At the PW6B95-D3(BJ)//ωB97X-D3(BJ) level, the product complex of the gas-phase abstraction Ru(CH2CHCHCH2)(PhEt) + O → Ru(cyclo[C(CHCH3)CHCHCHCHCH])(CH2CHCHCH2) + OH (triplet; PhEt: ethylbenzene) (remark: not checked against measurements) shows a H − H(separated reactants) at 298 K of -250.0 kJ/mol.
According to PBE0-D3(BJ)//ωB97X-D3(BJ), the reactant complex of the gas-phase oxidative addition Ru(CH2CHCH2)2 + HCl → RuH(CH2CHCH2)2Cl (singlet) (remark: not checked against measurements) has a H − H(separated reactants) at 298 K of -40.7 kJ/mol.
According to ωB97M-V//ωB97X-D3(BJ), the reactant complex of the gas-phase abstraction Ti(CH3)2Cp2 + Cl → Ti(CH2)(CH3)Cp2 + HCl (doublet state) (remark: not checked against measurements) has a H − H(separated reactants) at 298 K of -48.3 kJ/mol.
According to r2SCAN-D4//ωB97X-D3(BJ), the reactant complex of the gas-phase ligand exchange ScH2Br + BH3 → ScH3 + BH2Br (singlet) (remark: not checked against measurements) has a H − H(separated reactants) at 298 K of -263.4 kJ/mol.